Simulation summary

Formula  Symmetry  Case  Method  Result
Ta<sub>4</sub>Ni  I4/m  -  PBEsol  average DOS within approximately ±0.2 eV of the Fermi level 1.069 states/eV per atom; arithmetic mean of the Voigt and Reuss shear moduli 49.59 GPa; VRH Young's modulus 137.8 GPa; elastic constant C<sub>11</sub> 275.0 GPa; elastic constant C<sub>12</sub> 175.3 GPa; elastic constant C<sub>13</sub> 177.2 GPa
Mo<sub>8</sub>Cr  I4/mmm  +2% biaxial strain in the (001) plane, other dimensions held  PBEsol  average DOS within approximately ±0.2 eV of the Fermi level 0.663 states/eV per atom; strain energy E<sub>s</sub> 24.16 meV atom⁻¹; direction-averaged in-plane stress σ<sub>ip</sub> (positive for tension) 12.20 GPa
Ti<sub>2</sub>Zr<sub>2</sub>O  P4/mmm  -  LDA  average DOS within approximately ±0.2 eV of the Fermi level 1.132 states/eV per atom
YScS  P4/nmm  -  PBEsol  average DOS within approximately ±0.2 eV of the Fermi level 0.701 states/eV per atom; arithmetic mean of the Voigt and Reuss shear moduli 58.10 GPa; VRH Young's modulus 142.6 GPa; elastic constant C<sub>11</sub> 148.4 GPa; elastic constant C<sub>12</sub> 75.47 GPa; elastic constant C<sub>13</sub> 43.22 GPa